First-principles data

r2SCAN+rVV10 gives Na<sub>3</sub>TlF<sub>6</sub> (sodium thallium fluoride) (space group P2<sub>1</sub>/c) (remark: or more) a largest principal effective mass of holes of 50 mₑ.

r²SCAN predicts that SrZnO2 (space group Pnma) has a largest principal effective mass of holes of 44.61 mₑ, an energy separation between the highest and second-highest valence bands at the VBM k-point of 0.01 eV, a minimum splitting between the top two valence bands near the VBM of 0.00 eV and an abs(E<sub>v</sub>↑ − E<sub>v</sub>↓) of 0.00 eV.

r2SCAN+rVV10 predicts that PbSO<sub>4</sub>F<sub>2</sub> (space group P2<sub>1</sub>/c) (remark: or more) has a largest principal effective mass of holes of 50 mₑ.

r²SCAN predicts that Zn2Be2Se3S (space group Pmn21) has a largest principal effective mass of holes of 1.92 mₑ, an energy separation between the highest and second-highest valence bands at the VBM k-point of 0.25 eV, a minimum splitting between the top two valence bands near the VBM of 0.16 eV and an abs(E<sub>v</sub>↑ − E<sub>v</sub>↓) of 0.00 eV.

r²SCAN predicts that Ca<sub>4</sub>MgSn<sub>5</sub>F<sub>30</sub> (calcium magnesium tin fluoride) (space group P-1) (remark: or more) has a largest principal effective mass of holes of 50 mₑ.

r²SCAN predicts that Cs8Zn11GeS16 (space group P1) (remark: or more) has a largest principal effective mass of holes of 50 mₑ.

a calculation of effective masses (r2SCAN on HSE06's structure, without spin-orbit coupling) predicts that Mg3Ga4O9 (space group C2/m) (remark: or more) has a largest principal effective mass of holes of 50 mₑ.

r²SCAN gives Pb<sub>3</sub>O<sub>2</sub>(OH)<sub>2</sub>·H<sub>2</sub>O (space group P4<sub>2</sub>/nmc) (remark: or more) a largest principal effective mass of holes of 50 mₑ.

r2SCAN+rVV10 gives Ag<sub>2</sub>MgSn<sub>2</sub>Cl<sub>8</sub> (silver magnesium tin chloride) (space group Pnn2) a largest principal effective mass of holes of 3.63 mₑ, an energy separation between the highest and second-highest valence bands at the VBM k-point of 0.14 eV, a minimum splitting between the top two valence bands near the VBM of 0.00 eV and an abs(E<sub>v</sub>↑ − E<sub>v</sub>↓) of 0.00 eV.

r²SCAN gives PdCd<sub>7</sub>Ag<sub>16</sub>Si<sub>8</sub>Se<sub>24</sub>S<sub>8</sub> (space group Cm) (remark: or more) a largest principal effective mass of holes of 50 mₑ.

a calculation of effective masses (r2SCAN on HSE06's structure, without spin-orbit coupling) gives Ca3Ga4O9 (space group Cmm2) (remark: or more) a largest principal effective mass of holes of 50 mₑ.

r²SCAN gives Ca<sub>3</sub>PbCdS<sub>5</sub> (calcium lead cadmium sulfide) (space group Cm) a largest principal effective mass of holes of 10.54 mₑ, an energy separation between the highest and second-highest valence bands at the VBM k-point of 1.11 eV, a minimum splitting between the top two valence bands near the VBM of 0.96 eV and an abs(E<sub>v</sub>↑ − E<sub>v</sub>↓) of 0.00 eV.

r2SCAN+U predicts that HfV<sub>4</sub>O<sub>6</sub> (hafnium vanadium oxide) (space group Pnma) has a largest principal effective mass of holes of 24.76 mₑ, an energy separation between the highest and second-highest valence bands at the VBM k-point of 0.06 eV, a minimum splitting between the top two valence bands near the VBM of 0.00 eV and an abs(E<sub>v</sub>↑ − E<sub>v</sub>↓) of 0.00 eV.

r²SCAN predicts that 8H-SiC has a largest principal effective mass of holes of 1.49 mₑ. In the lab, SiC (phase not stated) shows a hole mass of 1 m_e (mean value).

r2SCAN+rVV10 predicts that GeSbO<sub>7</sub>As (space group P-1) (remark: or more) has a largest principal effective mass of holes of 50 mₑ.

r²SCAN predicts that BaPr<sub>2</sub>Lu<sub>2</sub>O<sub>7</sub> (barium praseodymium lutetium oxide) (space group P2<sub>1</sub>) has a largest principal effective mass of holes of 22.23 mₑ, an energy separation between the highest and second-highest valence bands at the VBM k-point of 0.07 eV, a minimum splitting between the top two valence bands near the VBM of 0.02 eV and an abs(E<sub>v</sub>↑ − E<sub>v</sub>↓) of 0.00 eV.

r²SCAN gives Ca<sub>3</sub>MgCdO<sub>5</sub> (calcium magnesium cadmium oxide) (space group Cm) (remark: or more) a largest principal effective mass of holes of 50 mₑ.